Calculated properties

1. gaseous AsH(NMe2), name: (dimethylamido)hydridoarsenic: G0W0@ωB97X-D3(BJ)//ωB97X-D3(BJ) (remark: not checked against measurements) ionization energy of occupied level 13, counted from the highest, degenerate levels grouped 18.9 eV, ionization energy of occupied level 14, counted from the highest, degenerate levels grouped 21.2 eV, ionization energy of occupied level 15, counted from the highest, degenerate levels grouped 21.3 eV, ionization energy of occupied level 16, counted from the highest, degenerate levels grouped 23.3 eV, ionization energy of occupied level 17, counted from the highest, degenerate levels grouped 28.1 eV
2. gaseous WOI2, name: diiodooxotungsten: G0W0@ωB97X-D3(BJ)//ωB97X-D3(BJ) (remark: not checked against measurements) ionization energy of occupied level 13, counted from the highest, degenerate levels grouped 13.9 eV, ionization energy of occupied level 14, counted from the highest, degenerate levels grouped 14.1 eV, ionization energy of occupied level 15, counted from the highest, degenerate levels grouped 21.3 eV, ionization energy of occupied level 16, counted from the highest, degenerate levels grouped 28.8 eV
3. gaseous Mo(CO)3(NH3), name: amminetricarbonylmolybdenum: G0W0@ωB97X-D3(BJ)//ωB97X-D3(BJ) (remark: not checked against measurements) ionization energy of occupied level 13, counted from the highest, degenerate levels grouped 32.8 eV
4. gaseous WCl5(OMe2), name: pentachloro(dimethyl ether)tungsten: G0W0@ωB97X-D3(BJ)//ωB97X-D3(BJ) (remark: not checked against measurements) ionization energy of occupied level 13, counted from the highest, degenerate levels grouped 14.0 eV, ionization energy of occupied level 14, counted from the highest, degenerate levels grouped 14.8 eV, ionization energy of occupied level 15, counted from the highest, degenerate levels grouped 14.8 eV, ionization energy of occupied level 16, counted from the highest, degenerate levels grouped 14.9 eV, ionization energy of occupied level 17, counted from the highest, degenerate levels grouped 15.4 eV, ionization energy of occupied level 18, counted from the highest, degenerate levels grouped 17.7 eV
5. gaseous HfCl3(NSi2H6), name: trichloro(disilylamido)hafnium: G0W0@ωB97X-D3(BJ)//ωB97X-D3(BJ) (remark: not checked against measurements) ionization energy of occupied level 13, counted from the highest, degenerate levels grouped 17.7 eV, ionization energy of occupied level 14, counted from the highest, degenerate levels grouped 19.2 eV, ionization energy of occupied level 15, counted from the highest, degenerate levels grouped 24.5 eV, ionization energy of occupied level 16, counted from the highest, degenerate levels grouped 24.7 eV, ionization energy of occupied level 17, counted from the highest, degenerate levels grouped 25.7 eV
6. gaseous ZrCp(NMe2)3, name: (cyclopentadienyl)tris(dimethylamido)zirconium: G0W0@ωB97X-D3(BJ)//ωB97X-D3(BJ) (remark: not checked against measurements) ionization energy of occupied level 13, counted from the highest, degenerate levels grouped 15.0 eV, ionization energy of occupied level 14, counted from the highest, degenerate levels grouped 15.3 eV, ionization energy of occupied level 15, counted from the highest, degenerate levels grouped 15.6 eV, ionization energy of occupied level 16, counted from the highest, degenerate levels grouped 17.4 eV, ionization energy of occupied level 17, counted from the highest, degenerate levels grouped 17.9 eV, ionization energy of occupied level 18, counted from the highest, degenerate levels grouped 19.4 eV
7. gaseous Si(nBu)F3, name: butyltrifluorosilane: G0W0@ωB97X-D3(BJ)//ωB97X-D3(BJ) ionization energy of occupied level 13, counted from the highest, degenerate levels grouped 17.3 eV, ionization energy of occupied level 14, counted from the highest, degenerate levels grouped 18.1 eV, ionization energy of occupied level 15, counted from the highest, degenerate levels grouped 19.9 eV, ionization energy of occupied level 16, counted from the highest, degenerate levels grouped 19.9 eV
8. gaseous Mo(NtBu)(NMe2)2, name: (tert-butylimido)bis(dimethylamido)molybdenum: G0W0@ωB97X-D3(BJ)//ωB97X-D3(BJ) (remark: not checked against measurements; a ground state's spin is unsure) ionization energy of occupied level 13, counted from the highest, degenerate levels grouped 13.8 eV, ionization energy of occupied level 14, counted from the highest, degenerate levels grouped 15.0 eV, ionization energy of occupied level 15, counted from the highest, degenerate levels grouped 15.1 eV, ionization energy of occupied level 16, counted from the highest, degenerate levels grouped 15.4 eV, ionization energy of occupied level 17, counted from the highest, degenerate levels grouped 15.5 eV, ionization energy of occupied level 18, counted from the highest, degenerate levels grouped 16.1 eV
9. gaseous TaFCl4, name: tetrachlorofluorotantalum: G0W0@ωB97X-D3(BJ)//ωB97X-D3(BJ) (remark: not checked against measurements) ionization energy of occupied level 13, counted from the highest, degenerate levels grouped 36.2 eV
10. gaseous Nb(SH)4, name: tetrakis(sulfanyl)niobium: G0W0@ωB97X-D3(BJ)//ωB97X-D3(BJ) (remark: not checked against measurements) ionization energy of occupied level 13, counted from the highest, degenerate levels grouped 22.4 eV
11. gaseous Hf(NMe2)2(NEtMe), name: bis(dimethylamido)(ethylmethylamido)hafnium: G0W0@ωB97X-D3(BJ)//ωB97X-D3(BJ) (remark: not checked against measurements) ionization energy of occupied level 13, counted from the highest, degenerate levels grouped 15.6 eV, ionization energy of occupied level 14, counted from the highest, degenerate levels grouped 16.2 eV, ionization energy of occupied level 15, counted from the highest, degenerate levels grouped 19.1 eV, ionization energy of occupied level 16, counted from the highest, degenerate levels grouped 19.7 eV, ionization energy of occupied level 17, counted from the highest, degenerate levels grouped 21.5 eV, ionization energy of occupied level 18, counted from the highest, degenerate levels grouped 22.7 eV
12. gaseous RhCp(NCMe), name: (acetonitrile)(cyclopentadienyl)rhodium: G0W0@ωB97X-D3(BJ)//ωB97X-D3(BJ) (remark: not checked against measurements) ionization energy of occupied level 13, counted from the highest, degenerate levels grouped 14.9 eV, ionization energy of occupied level 14, counted from the highest, degenerate levels grouped 14.9 eV, ionization energy of occupied level 15, counted from the highest, degenerate levels grouped 16.5 eV, ionization energy of occupied level 16, counted from the highest, degenerate levels grouped 18.0 eV, ionization energy of occupied level 17, counted from the highest, degenerate levels grouped 18.4 eV, ionization energy of occupied level 18, counted from the highest, degenerate levels grouped 23.0 eV